DFT results

Calculations on Cu3Au-type Pd3Mn with DFT (PBEsol) yield a ħω_p for each spin channel of 2.8 eV, a N(E_F) per spin of 0.49 per eV per atom, an electron-phonon coupling strength for carriers of either spin of 0.24 and a λ_tr (each spin) of 0.25. Calculations on IrLaGe3 (I4mm) with PBEsol+SOC yield an unscreened plasma energy ħω_pl of 3.6 eV, a root-mean-square Fermi velocity of 0.57 ×10⁶ m/s, a N(E_F) for both spins of 0.30 per eV per atom, an electron-phonon coupling parameter λ_ep of 0.31, a transport electron-phonon coupling constant of 0.30 and a λ_tr-weighted median phonon energy of 14 meV. Calculations on Ti2CN (R-3m) with r2SCAN meta-GGA yield a plasma energy ħω_p along a of 6.4 eV and a ħω_p,c of 6.2 eV. With DFT (PBEsol), we obtain for MnSr3N3 (P6_3/m) a spin-resolved plasma frequency (majority channel) of 1.4 eV, a majority-spin DOS at E_F of 0.68 per eV per atom, a majority-spin electron–phonon coupling constant λ of 1.30, a majority-spin transport electron-phonon coupling constant of 1.41, a minority-spin plasma energy of 0.80 eV and a density of states at the Fermi energy in the minority spin channel of 0.08 per eV per atom. Calculations on Sc4AsTe3 (Cmmm) with r2SCAN meta-GGA yield an unscreened plasma energy ħω_pl of 3.0 eV, a root-mean-square Fermi velocity of 0.38 ×10⁶ m/s, a N(E_F) for both spins of 0.56 per eV per atom, an electron-phonon coupling parameter λ_ep of 0.31, a transport electron-phonon coupling constant of 0.35 and a λ_tr-weighted median phonon energy of 19 meV. With r2SCAN meta-GGA, we obtain for Hf2Se (P63/mmc) a plasma energy ħω_p along a of 2.5 eV and a ħω_p,c of 1.5 eV. With PBEsol+SOC, we obtain for RuZr6Sb2 (P-62m) an unscreened plasma energy ħω_pl of 3.0 eV, a root-mean-square Fermi velocity of 0.25 ×10⁶ m/s, a N(E_F) for both spins of 1.17 per eV per atom, an electron-phonon coupling parameter λ_ep of 0.82, a transport electron-phonon coupling constant of 0.92 and a λ_tr-weighted median phonon energy of 13 meV. With r2SCAN meta-GGA, we obtain for SnZnTb (P6_3/mmc) a plasma energy ħω_p along a of 2.6 eV and a ħω_p,c of 1.6 eV. Calculations on RhMoP (Pnma) with r2SCAN meta-GGA yield an unscreened plasma energy ħω_pl of 2.4 eV, a root-mean-square Fermi velocity of 0.30 ×10⁶ m/s, a logarithmic moment ω_ln of the Eliashberg function of 21 meV, a coupling-weighted RMS phonon energy of 25 meV, an Eliashberg function moment 2∫ω α²F(ω) dω of 200 meV² and a λ-weighted median phonon energy of 21 meV. With r2SCAN meta-GGA, we obtain for Ni8MgLa3 (R3m) an unscreened plasma energy ħω_pl of 2.0 eV, a root-mean-square Fermi velocity of 0.22 ×10⁶ m/s, a N(E_F) for both spins of 0.51 per eV per atom, an electron-phonon coupling parameter λ_ep of 0.25, a transport electron-phonon coupling constant of 0.26 and a λ_tr-weighted median phonon energy of 15 meV. With r2SCAN meta-GGA, we obtain for CaCoSi (P4/nmm) an unscreened plasma energy ħω_pl of 3.8 eV, a root-mean-square Fermi velocity of 0.49 ×10⁶ m/s, a logarithmic moment ω_ln of the Eliashberg function of 15 meV, a coupling-weighted RMS phonon energy of 25 meV, an Eliashberg function moment 2∫ω α²F(ω) dω of 170 meV² and a λ-weighted median phonon energy of 20 meV. With PBEsol+SOC, we obtain for Al5Pt2Ba (Immm) an unscreened plasma energy ħω_pl of 4.5 eV, a root-mean-square Fermi velocity of 0.67 ×10⁶ m/s, a N(E_F) for both spins of 0.33 per eV per atom, an electron-phonon coupling parameter λ_ep of 0.40, a transport electron-phonon coupling constant of 0.39 and a λ_tr-weighted median phonon energy of 15 meV. Calculations on Ti2P (P-62m) with r2SCAN meta-GGA yield an unscreened plasma energy ħω_pl of 2.3 eV, a root-mean-square Fermi velocity of 0.20 ×10⁶ m/s, a N(E_F) for both spins of 0.70 per eV per atom, an electron-phonon coupling parameter λ_ep of 0.67, a transport electron-phonon coupling constant of 0.64 and a λ_tr-weighted median phonon energy of 24 meV. Experimentally, Al (Fm-3m) has a plasma energy of 14.98 eV and an electron–phonon coupling constant of 0.381 (fcc, tunnelling spectroscopy). With r2SCAN meta-GGA, we obtain for Al (Fm-3m) an unscreened plasma energy ħω_pl of 12.4 eV, a root-mean-square Fermi velocity of 1.57 ×10⁶ m/s, a N(E_F) for both spins of 0.38 per eV per atom, an electron-phonon coupling parameter λ_ep of 0.38, a transport electron-phonon coupling constant of 0.31 and a λ_tr-weighted median phonon energy of 28 meV. Calculations on Ti2GeSi (P2_1/m) with r2SCAN meta-GGA yield an unscreened plasma energy ħω_pl of 2.2 eV, a root-mean-square Fermi velocity of 0.36 ×10⁶ m/s, a N(E_F) for both spins of 0.23 per eV per atom, an electron-phonon coupling parameter λ_ep of 0.12, a transport electron-phonon coupling constant of 0.13 and a λ_tr-weighted median phonon energy of 28 meV. Calculations on Gd2CCl (R-3m) with DFT (PBEsol) yield a spin-resolved plasma frequency (majority channel) of 2.9 eV, a majority-spin DOS at E_F of 0.18 per eV per atom, a majority-spin electron–phonon coupling constant λ of 0.42, a majority-spin transport electron-phonon coupling constant of 0.46, a minority-spin plasma energy of 2.3 eV and a density of states at the Fermi energy in the minority spin channel of 0.27 per eV per atom.